Calculated properties

| Compound | Space group | Case | Functional | Remark | Result |
|---|---|---|---|---|---|
| Ge–H bond scission by HF$_{2}$⁻(aq) in the SiGe model cluster Ge(SiH$_{3}$)$_{2}$F–H | - | microsolvated by 3 additional H2O, c(etchant) = 1 mol/L, direct path without an adduct | r²SCAN-D4/SMD//B3LYP-D4 | this method missed its lab check; ωB97M-V's barriers for Ge and SiGe are far above those from measured etch rates | activation free energy at 25 °C (largest rise from the reactants or any earlier minimum) 103.2 kJ/mol; log10(k$_{Eyring}$/s⁻¹) per bond at 25 °C with 1 mol/L etchant -5.3 |
| amorphous In-Ga-Zn-O (In:Ga:Zn = 1:4:1) | - | O atom (bonded to 3 Ga; 3.87 Å from the defect) at interstitial H (charge -1; as H on metal; nearest metals Ga at 1.6 Å, Ga at 1.7 Å, Ga at 2.9 Å, Ga at 3.1 Å and Ga at 3.2 Å) | DFT (r2SCAN) | such values missed their lab check; a learned potential made the glass; usually not the lowest form at this charge | C_Q(¹⁷O) 4.46 MHz; η (EFG) 0.53 |
| Ti(OiPr)4 adsorbed on β-Si3N4(0001) with 6.0 F and 6.0 NH per nm² | - | coverage 0.67 per nm², intact | r²SCAN+rVV10 | not checked against measurements | E$_{ads}$ (negative for stable adsorption) -1.09 eV |
| trivalent silicon defect bonded to three Si atoms near the interface of HfO$_{2}$/SiO$_{2}$ on Si(001) | - | 0.6 Å into the Si from interface 4, the lower (001) face of Si against SiO2, total charge 0, reaction: Si• + HF → Si-F + H | HISS | one path at one site in one model; the released atom ends up bonded, not free; not checked against measurements | activation energy of the reverse reaction 1.49 eV |
| TaP (tantalum phosphide) | I4$_{1}$md, #109 | suspended (112)-oriented film, 1.74 nm in thickness,, asymmetric slab of 16 atomic layers, Ta-terminated top surface, T = 300 K, transport along [11-1] | RPBE on rescaled r²SCAN geometries | not checked against measurements; functionals differ widely on its moments | ballistic conductance per unit width G/W 3.17 G₀/nm; ballistic conductance per unit cross-sectional area 0.140 ×10¹⁵ S/m²; Sharvin conductance per unit area relative to the bulk value 4.55; conductivity ratio σ/σ$_{bulk}$ assuming equal, constant relaxation times 2.24; G↑/(G↑ + G↓) in the ballistic limit (↑ = majority spin) 46 % |
| amorphous phase of Si$_{4}$O$_{5}$N$_{2}$ | - | reaction Si-O + H2O → Si-OH + H-O of one molecule with one Si-O bond, one representative site, d(Si–O) = 1.61 Å, ∠Si–O–Si = 149°, attacked Si bound to 3 O + 1 N, leaving O to 2 Si | rev-vdW-DF2 on r²SCAN+rVV10 geometries | the same calculation in r2SCAN+rVV10 missed its lab check on reaction energies; a learned potential made the glass; other bonds change too | overall reaction energy from the free gas molecule and guest-free glass to the product (negative if downhill) 1.17 eV |
| clean (111)-oriented platinum surface | - | one impact of a neutral 6.8 eV Xe atom, 30° off-normal incidence, aimed along a line 1.38 Å from one top-layer Pt atom and 1.69 Å from another, substrate temperature 0 K, depths relative to the highest substrate atom, negative above it | r²SCAN molecular dynamics | one trajectory, not a mean | nearest-neighbor distance of the projectile at t = 1.3 fs 4.46 Å; nearest-neighbor distance of the projectile at t = 24 fs 3.91 Å; nearest-neighbor distance of the projectile at t = 44.4 fs 3.48 Å; nearest-neighbor distance of the projectile at t = 65 fs 3.08 Å; nearest-neighbor distance of the projectile at t = 86.4 fs 2.56 Å; nearest-neighbor distance of the projectile at t = 112.7 fs 2.22 Å |
| Hf(OtBu)4 adsorbed on amorphous HfO2 with 6.7 OH per nm² | - | associative (non-dissociative) adsorption at 0.42 nm⁻² | rev-vdW-DF2//r²SCAN+rVV10 | not checked against measurements; one small patch, and a learned potential made the glass | E$_{ads}$ (negative for stable adsorption) -1.82 eV |
| NH$_{3}$ on an a-Ta$_{2}$O$_{5}$ surface with an OH density of 4.7 nm⁻² | - | associative (non-dissociative) adsorption at 0.79 nm⁻² | r²SCAN+rVV10 | one small patch, and a learned potential made the glass; the surface is metastable, as it has a lower form | shortest bond from adsorbate N to surface Ta 2.36 Å; largest change in N-H bond length on adsorption 0.004 Å |
| decomposition of adsorbed SiH$_{3}$N(C(CH$_{3}$)(NCH$_{3}$))(CH$_{3}$) to adsorbed N,N'-dimethylacetamidinate and adsorbed SiH$_{3}$ over Cu(111) | - | Me-amd: N,N'-dimethylacetamidinate | rev-vdW-DF2 | this method missed its lab check; it probably has a faster way to split | energy barrier for the surface reaction from the adsorbed initial state 0.42 eV; transition-state energy referenced to the vapor-phase reactant -0.47 eV |
| gaseous RhH3 | - | name: rhodium trihydride | binary-encounter-Bethe (BEB) theory on Hartree-Fock orbitals with an ωB97M-V threshold | not checked against measurements; Hartree-Fock's electronic state may differ from DFT's | k$_{iz}$ (Maxwellian, T$_{e}$ = 2 eV) 2.4e-16 m³/s; k$_{iz}$ (Maxwellian, T$_{e}$ = 3 eV) 1.9e-15 m³/s; k$_{iz}$ (Maxwellian, T$_{e}$ = 5 eV) 1.2e-14 m³/s; k$_{iz}$ (Maxwellian, T$_{e}$ = 10 eV) 5.7e-14 m³/s |
| reaction Ni(CH2CHCH2)Cp(g) + 2/3 Si3H8(g) → NiSi2(s) + 4 C2H2(g) + 11/3 H2(g) | - | - | rev-vdW-DF2 | this method missed its lab check, putting depositions too far uphill | E$_{elec}$(products) − E$_{elec}$(reactants) 6.66 eV; free energy change of the reaction at 200 °C, 1 bar of each gas 2.20 eV; free energy change of the reaction at 300 °C, 1 bar of each gas 1.40 eV; free energy change of the reaction at 400 °C, 1 bar of each gas 0.59 eV |
| P adatom overlayer on Ir(111) | - | surface cell area 1.03 nm² | r²SCAN+rVV10//rev-vdW-DF2 | - | E$_{f}$ per adsorbate at 1.0 nm⁻² (average, referenced to PH$_{3}$(g) and H$_{2}$(g)) -2.56 eV; E$_{f}$ per adsorbate at 3.9 nm⁻² (average, referenced to PH$_{3}$(g) and H$_{2}$(g)) -2.47 eV; E$_{f}$ per adsorbate at 5.8 nm⁻² (average, referenced to PH$_{3}$(g) and H$_{2}$(g)) -2.30 eV; E$_{f}$ per adsorbate at 7.8 nm⁻² (average, referenced to PH$_{3}$(g) and H$_{2}$(g)) -2.10 eV; E$_{f}$ per adsorbate at 9.7 nm⁻² (average, referenced to PH$_{3}$(g) and H$_{2}$(g)) -1.83 eV; E$_{f}$ per adsorbate at 11.6 nm⁻² (average, referenced to PH$_{3}$(g) and H$_{2}$(g)) -1.50 eV |
| hydrogen interstitial (H_i) in low-density amorphous InGaZnO$_{4}$, density 5.24 g/cc | - | electron chemical potential at the CBM, ½H$_{2}$ as the reservoir | DD-PBE0 | a learned potential made the glass; not checked against measurements | standard deviation over samples of the lowest formation energy among all sites, charge +1 0.17 eV; SD over samples of E$_{f}$ at the most stable site (q = -1, hydride only at q = -1) 0.23 eV |
| freestanding MoS$_{2}$ monolayer with adsorbed PH$_{3}$ | - | associative (non-dissociative) adsorption at 0.72 nm⁻² | RPBE-D3//r²SCAN+rVV10 | not checked against measurements | E$_{ads}$ (negative for stable adsorption) -0.20 eV |
| GaAs (gallium arsenide) | - | K$_{Ga}$ center | r²SCAN with HSE06 band edges | a further charge may be stable | upper limit of the stable charge-state range 0.00 e; lowest charge state that is stable -2 e |
| quartz-type germanium dioxide | - | F$_{i}$ center, at the energy minimum of the migration path | DFT (r2SCAN) | a rival form or path lies close; not checked against measurements | lowest diagonal component of the elastic dipole tensor in its principal axes, for charge state -1 and a Fermi level at the valence band edge (positive if it swells the crystal) 0.6 eV; intermediate principal component of the defect elastic dipole in charge state -1, Fermi energy at the valence-band maximum, positive for a defect that expands the host 4.3 eV; maximum principal elastic dipole, charge -1, E$_{F}$ − E$_{VBM}$ = 0 (positive for expansion) 5.4 eV |
| NaCl-type Al$_{0.75}$Sc$_{0.25}$N with Gd substituting 8.33% of the cations | - | stress-free, Al$_{32}$Sc$_{12}$Gd$_{4}$N$_{48}$ SQS supercell, one configuration | r²SCAN+rVV10 | not checked against measurements | cell length a 4.274 Å |
| normal Zn-O bond near the interface of a-HfO$_{2}$ on a-InGa$_{3}$Zn$_{2}$O$_{8}$ | - | 0.2 Å into the amorphous InGa3Zn2O8 from interface 2, total charge 0, reaction: Zn-O + H2 → Zn-H + H-O | r²SCAN+rVV10 + transition-state theory with a kT/h prefactor | one path at one site in one model; not checked against measurements | log10(k$_{rev}$/s⁻¹) with zero-point energy correction at 125 °C 5.3; log10(k$_{rev}$/s⁻¹) with zero-point energy correction at 400 °C 8.6 |
| Ru | P63/mmc | randomly placed Al atoms on Ru sites, 12.0 per 100 lattice sites, atoms at rest, averaged over directions | LDA + Kubo-Greenwood on PBEsol geometries | not checked against measurements | residual resistivity ρ$_{0}$ 71.5 μΩ·cm; residual resistivity per unit defect concentration 6.0 μΩ cm per % of sites |
| the aqueous equilibrium [Ni(H2O)6]²⁺ + I⁻ ⇌ [NiI(H2O)5]⁺ + H2O | - | - | r²SCAN-D4/SMD//B3LYP-D4 with 12 explicit outer waters | the same calculation in ωB97M-V/SMD missed its lab check; the method's mean absolute error on like measurements is 1.9 log units | log₁₀ K$_{bind}$ (25 °C) -1.4 |
| gas-phase reaction Ir(EtCp)(C2H4)2 + NH3 → Ir(NH2)(C2H4)2 + EtCpH | - | - | ωB97M(2)//PBE0-D3(BJ) | not checked against measurements; the saddle lies below the separated products; the barrier from the reactants' complex may be much higher | ΔH‡ (298 K), one step, relative to separated reactants 173.0 kJ/mol |
| rearranged, fluorinated (110) surface of rutile TiO$_{2}$ with terminal and bridging fluorine, after adsorbing 1.7 molecules of HF per square nanometer | - | 1.15 nm² surface cell | r²SCAN+rVV10 | a rebuilt layer, which a real surface needn't reach; sensitive to the slab's thickness | mean net atomic charge (Bader) of added F with 1 Ti neighbours -0.56 e; mean length of the F-Ti bonds formed by added F with Ti coordination number 1 1.736 Å |
| oxygen vacancy near the Si$_{4}$O$_{5}$N$_{2}$/Si(001) interface | - | 1.9 Å into the amorphous Si4O5N2 from interface 1, total charge 0, reaction: among the atoms of Si-Si + H2O, a step that breaks Si-Si and O-H and forms Si-H and Si-H | r²SCAN+rVV10 | one path at one site in one model; not checked against measurements | reaction energy 0.16 eV |